## spinel MnFe2O4 [Fd-3m], start: r²SCAN+U
DFT (r2SCAN+U) results
Eg (r2SCAN+U starting point of G0W0): 0.89 eV